Within r²SCAN, a F_{O} center (next to 5 Ba and 1 La) in Ba4LaO5 in I4 (1 out of 15) is found to have an a-axis length of 8.617 angstrom, a unit cell dimension c of 5.460 angstrom, a mean distance between the dopant and its 6 nearest neighbours of 2.802 angstrom and a ΔV/V (per-atom volumes) of -0.074 %.
Zr substituting for Bi in BiGaO3 in Pcca (1 in 8) was studied in r2SCAN+D3(BJ), where its energy of substitution equals -4.32 eV.
Within r²SCAN, a neutral Au interstitial in Ca2Pt3AuGe4 in P-4m2 (30-atom cell) is found to have a DOS near E_F (about ±0.4 eV) of 0.386 states/eV per atom.
Within HSE, a neutral Mg vacancy in MgZn3STe3 in Amm2 (32-atom cell) is found to have a calculated largest energy gap near the Fermi level of 0.756 eV, a calculated E_LUMO − E_HOMO of 0.000 eV, a net μ_spin per cell of 2 μB and a maximum site-projected spin moment of 0.270 μB.
Within SevenNet-l3i5 (machine-learned potential), a neutral B interstitial in La3Ag3In in P-1 (28-atom cell, from the pure elements) is found to have a formation energy of 0.64 eV.
Within SevenNet-l3i5 (machine-learned potential), YGaF6 in Fm-3m is found to have a bulk modulus B_0 of 91 GPa.
A La_{Ba} center in BaPt3Cu2 in P6/mmm (1 out of 6) was studied in GGA-PBEsol, where its energy of substitution equals -1.18 eV.
MgZrRh(100) in P4/nmm (16.2-Å-thick slab) was studied in HSE12s, where its calculated VBM–CBM gap equals 0.00 eV.
A Mn_{W} center in ZrWCoSi2 in I-4m2 (1 out of 5) was studied in GGA-PBEsol, where its DOS near E_F (about ±0.4 eV) equals 0.857 states/eV per atom, its DOS spin polarization near E_F equals -19.45 %, its net μ_spin per cell equals 6.176 μB and its maximum site-projected spin moment equals 1.931 μB.
The (001) surface of Au4Al in I4/m (9.5 Å film) was studied in r²SCAN, where its surface energy γ equals 1.21 J m-2.
CoPdNi4 in P4mm was studied in r2SCAN+rVV10, where its average volume per atom equals 11.3 A^3/atom.
A Cs_{Ba} center in BaPtBi in P-6m2 (1 out of 8) was studied in optB88-vdW, where its energy of substitution equals 1.96 eV.
Within GGA-PBEsol, a Ta_{Ga} center (2-fold site) in FeGa3 in P42/mnm (1 out of 24) is found to have an energy of substitution of 1.54 eV.
Within HISS, the (100) surface of Zn6S5Te in C2 (11.6 Å film) (remark: doubtful: it includes the strain energy of another functional's geometry) is found to have a surface energy γ of 0.50 J m-2.
MoAl2 in Cmcm was studied in GGA-PBEsol, where its Debye temperature from elastic constants equals 577.9 K.
A neutral Pt interstitial in Sr8PtBi5 in I-4 (28-atom cell, from the pure elements) was studied in SevenNet-l3i5 (machine-learned potential), where its formation energy equals -0.48 eV.
Within GGA-PBEsol, a Zn_{Cu} center in AgCuO2 in P63/mmc (1 out of 8) is found to have a DOS near E_F (about ±0.4 eV) of 0.635 states/eV per atom, a DOS spin polarization near E_F of 10.54 %, a net μ_spin per cell of 7.515 μB and a maximum site-projected spin moment of 0.693 μB.
Te substituting for As (site 7 of 8) in In2GaBAs4 in Pm (1 in 16) was studied in HSE, where its calculated E_LUMO − E_HOMO equals 0.000 eV.
A K_{Tl} center in TlSn2Br5 in Fmmm (1 out of 4) was studied in GGA-PBEsol, where its a-axis length equals 11.54 angstrom, its b equals 11.54 angstrom, its unit cell dimension c equals 14.28 angstrom, its mean distance between the dopant and its 10 nearest neighbours equals 3.490 angstrom and its ΔV/V (per-atom volumes) equals 0.427 %.
Within r²SCAN, the (100) surface of HfCu4Zn4 in I4/mmm (8.4 Å film) is found to have a workfunction of 4.55 eV.
Zr2MoGe6 in C222 was studied in r²SCAN, where its average volume per atom equals 17.0 A^3/atom.
Within GGA-PBEsol, Mn2Ge(10-10) in P63/mmc (10.7-Å-thick slab) is found to have a calculated VBM–CBM gap of 0.00 eV.
Within GAM, Nb substituting for Cr in CrN2 in P63/mmc (1 in 18) is found to have an energy of substitution of -0.04 eV.
Within SG4, La2Au3Cu in Pmm2 is found to have a DOS near E_F (about ±0.4 eV) of 0.693 states/eV per atom.
A film, in (100) orientation, of Fe2O3 (ca. 10 Å thick, outermost iron exchanged for cobalt) was studied in HSE (remark: doubtful), where its calculated VBM–CBM gap equals 1.04 eV.
A (100) film of V3C (about 8 Å thick, with Nb for the outermost V) was studied in GGA-PBEsol, where its mean nearest-neighbor separation equals 2.034 angstrom, its thickness excluding van der Waals radii equals 6.943 angstrom and its substituent–host NN distance in the slab equals 2.040 angstrom.
Ti2NiAs(010) in P21/m (7.1-Å-thick slab) was studied in r²SCAN, where its workfunction equals 3.73 eV.
Within GGA-PBEsol, ErFe2Si2(100) in I4/mmm (7.8-Å-thick slab) (remark: doubtful) is found to have a DOS near E_F (about ±0.2 eV) of 2.167 states/eV per atom.
Within r²SCAN, MnFe3Ni in Fmm2 is found to have a DOS near E_F (about ±0.4 eV) of 0.864 states/eV per atom, a DOS spin polarization near E_F of -23.91 % and a maximum site-projected spin moment of 3.089 μB.
A Ge_{Sb} center (site 2 of 3) in Ba2PdCu3Sb4 in C222 (1 out of 12) was studied in HSE, where its DOS near E_F (about ±0.4 eV) equals 0.319 states/eV per atom.
Ni2Zn2Ge(10-10) in P-3m1 (6.8-Å-thick slab) was studied in BEEF-vdW, where its workfunction equals 4.60 eV.
GdAl3C3 in P63/mmc was studied in GAM, where its DOS near E_F (about ±0.4 eV) equals 0.073 states/eV per atom, its DOS spin polarization near E_F equals 50.29 % and its maximum site-projected spin moment equals 6.770 μB.